With RPBE, we obtain for Cu(V) Σ11 (113)/[1-10] symmetric tilt grain boundary, fcc Cu host with V at the boundary (one impurity atom per 0.85 nm²) (remark: only its sign in r2SCAN was checked against measurements) a Rice-Wang change in work of separation per solute atom, solute left in its as-cleaved position (negative if embrittling) of 0.54 eV.
With RPBE, we obtain for tungsten at the coincidence-lattice interface of rhodium (111) with the tantalum-terminated (0001) face of WC-type TaN (one solute per 1.00 nm² of interface, lattice-matched at 16:13 surface cells with a 13.9° twist, mismatch strain of 1.5% and 1.5% taken up by TaN) (remark: the same calculation in r2SCAN missed its lab check; an idealized interface, with no sites tried inside the TaN; the conductor would break within itself first) a free-surface minus interface segregation energy per solute atom (Rice-Wang, negative = embrittling), with the solute on the TaN fracture surface of 2.24 eV.
Calculations on Ag at the Rh/β-Si<sub>3</sub>N<sub>4</sub> coincidence phase boundary, (111) plane of Rh against (0001) plane of β-Si<sub>3</sub>N<sub>4</sub> (one solute per 1.56 nm² of interface, lattice-matched at 25:3 surface cells with a 30° twist, mismatch strain of 2% and 2% taken up by Si<sub>3</sub>N<sub>4</sub>) with DFT (PBEsol) (remark: the same calculation in r2SCAN missed its lab check; an idealized interface, with no sites tried inside the Si3N4; the fracture surfaces are metastable; includes a transfer of charge that parted faces wouldn't have) yield a free-surface minus interface segregation energy per solute atom (Rice-Wang, negative = embrittling), with the solute on the Si<sub>3</sub>N<sub>4</sub> fracture surface of 0.51 eV.
Calculations on F at the coincidence interface of Ru(0001) with β-Si<sub>3</sub>N<sub>4</sub>(0001) (one solute per 1.58 nm² of interface, lattice-matched at 25:3 surface cells with a 30° twist, mismatch strain of 2.6% and 2.6% taken up by Si<sub>3</sub>N<sub>4</sub>) with RPBE (remark: the same calculation in r2SCAN missed its lab check; an idealized interface, with no sites tried inside the Si3N4; the fracture surfaces are metastable) yield a Rice-Wang change in work of separation per solute atom, solute on the Ru fracture surface (negative if embrittling) of -0.92 eV.